Computed values

1. N vacancy with added H near the interface of Si3N4 on the polar faces of Al0.25Ga0.75N, depth 1.4 Å in a-Si3N4 from interface 2 with the N face (000-1) of Al0.25Ga0.75N: HSE06 (remark: one site in one model; shallow levels aren't counted; the passivant doesn't stay bonded at the defect; its depth differs with its charge) stable charge with the Fermi level at the VBM of Al0.25Ga0.75N 2 e, stable charge with the Fermi level at the CBM of Al0.25Ga0.75N 0.00 e
2. substitutional N on the O site near the interface of SiO2 on the polar faces of Al0.25Ga0.75N, 2.2 Å on the a-SiO2 side of interface 1, Al0.25Ga0.75N(0001) metal face, site bonded to 2 Si atoms: HSE06 (remark: one site in one model; shallow levels aren't counted; includes a wider rearrangement of the stack) stable charge with the Fermi level at the VBM of Al0.25Ga0.75N 2 e, stable charge with the Fermi level at the CBM of Al0.25Ga0.75N -1 e